{"compound": "CaLaAgF₆", "space_group": "P3", "method": "r²SCAN", "net magnetization [μ_B/atom]": 0.00}
{"compound": "CuNiF₆", "space_group": "R-3", "method": "r²SCAN", "remark": "the magnetic order is undecided", "net magnetization [μ_B/atom]": 0.12}
{"compound": "MgZn₂Se₃", "space_group": "Cmc2₁", "method": "HSEsol", "net magnetization [μ_B/atom]": 0.00}
{"compound": "BaCd₂O₃", "space_group": "Imm2", "method": "r²SCAN", "net magnetization [μ_B/atom]": 0.00}